Crystal	Space group	Functional	Volume [Å³ per atom]
tetragonal Tl₅AgO₂S	P4/mmm	DFT (PBEsol)	27.0
hexagonal Sc₆PtSe₂	P6̄2m	r2SCAN meta-GGA	20.2
rhombohedral SrAu₄CuGa₂	R3̄m	r2SCAN meta-GGA	19.6
tetragonal Y₂CuZn₄Ga₃	P4̄m2	r2SCAN meta-GGA	17.6